Calculated properties

r2SCAN meta-GGA gives a complex of Cd incorporated on the Ga sublattice and S incorporated on the N sublattice in hexagonal gallium nitride (charge 0, Cs symmetry, local vibrational mode: the 3rd highest of 3, mainly a stretch of Cd-S, in a phonon gap) a fractional contribution of the defect's sulfur atom to the kinetic energy of the mode of 0.73, a fractional contribution to the mode kinetic energy from a Ga neighbour 2.23 Å away from the S of the defect of 0.07, a fractional contribution to the mode kinetic energy from a Cd neighbour 2.41 Å away from the S of the defect of 0.06, a squared amplitude of the normalised mass-weighted eigenvector on a Ga atom 2.21 Å from the defect S, larger of 2 such values of 0.05, a lower of the kinetic energy distribution (KED) fractions for the 2 gallium atoms 2.21 Å from the defect's sulfur of 0.04 and a polar angle θ of the displacement relative to c (defect S) of 66 deg.
r2SCAN meta-GGA predicts that a complex of Sc incorporated on the Si sublattice and the C self-interstitial in 4H-silicon carbide (4H polytype, charge 0, Cs symmetry, local vibrational mode: the only one, mainly a stretch of C-C) has a fractional contribution of the defect's carbon atom to the kinetic energy of the mode of 0.54, an E_kin(atom)/E_kin(mode) for one C at 1.30 Å from the defect C of 0.46 and a polar angle θ of the displacement relative to c (defect C) of 89 deg.
r2SCAN meta-GGA predicts that a complex of a H interstitial and a H interstitial in α-quartz germania (charge 0, C2 symmetry, local vibrational mode: the 5th highest of 5, a hindered rotation of H2, far from harmonic, in a phonon gap) has a kinetic energy distribution (KED) fraction for one of the two H atoms in the defect of 0.36, a fraction of the mode's kinetic energy on the other of the two defect H atoms of 0.30, a mode KE fraction on one nearby O of 0.07 and a tilt of the oscillation direction away from the c-axis for one of the two H atoms of the defect complex of 33 deg.